r2SCAN meta-GGA predicts that TcSi₁₅N₃₂ (R3̄, no. 148) has a magnetization M of 0.00 μB per atom.

RPBE gives the (001) surface of Ir6Pt2B8Br3 (P-1) (remark: on (001), next to B and Pt) a RPBE energy barrier for dissociative chemisorption of H₂(g) of 0.73 eV and a RPBE transition-state energy for H₂ dissociation of 0.73 eV.

r2SCAN meta-GGA gives ZnInAlTiN₄ (Pc, no. 7) an average volume per atom of 12.4 Å³ per atom.

r²SCAN+U predicts that BeCo₂₃O₂₄ (Cm, no. 8) has a ΔE_f of -1.26 eV atom⁻¹.

r2SCAN meta-GGA gives Ge₂SiO₆ (P4₂/mnm, no. 136) a density ρ of 5.66 g cm⁻³, a formation energy with respect to competing phases of 62 meV per atom and a cohesive energy of the solid of 5.43 eV atom⁻¹.

r2SCAN meta-GGA gives PbTcO₃ (C222₁, no. 20) a density ρ of 8.83 g cm⁻³ and a cohesive energy of the solid of 4.98 eV atom⁻¹.

r²SCAN+rVV10 predicts that the (001) surface of PdPtS4 (P21/c) has a γ_surf of 0.22 J m-2.

r2SCAN meta-GGA predicts that Hf₄Zr₃SbO₁₆ (P1, no. 1) has a density ρ of 8.13 g cm⁻³, a formation energy with respect to competing phases of 63 meV per atom, a cohesive energy of the solid of 7.20 eV atom⁻¹ and a D(E_F) of 0.00 per eV per atom.

r²SCAN+rVV10 gives Sr₂Mg₄SbAs₃ (P3̄m1, no. 164) a ΔE_f of -1.08 eV atom⁻¹.

r2SCAN meta-GGA predicts that Y4HfN5 (R-3m) has a bulk modulus B of 188 GPa.

DD-r²SCANH with spin-orbit coupling gives PbO (Pnma, no. 62) a theoretical bandgap energy of 3.06 eV. Measurements on PbO (phase not stated) find a band gap of 2.8 eV.

r²SCAN+rVV10 predicts that Cs3Ba7N (P4/mbm) has an average volume per atom of 65.6 Å³ per atom.

r²SCAN+U predicts that TaV2O6 (P42/mnm) has a ΔE_f of -2.79 eV atom⁻¹.

HSE06 hybrid DFT gives Sr₉Lu₃ScGa₂O₁₈ (P3̄c1, no. 165) a theoretical energy gap including spin-orbit interaction of 5.19 eV.

a fit to the RPA's screening (on r²SCAN's bands) predicts that Rb3Sr2TaO6 (C2/m) has a range-separation parameter μ of 1.37 Å⁻¹.

r2SCAN meta-GGA predicts that NbCo4Sb2Te2 (P42/m) has a theoretical bandgap energy of 0.00 eV.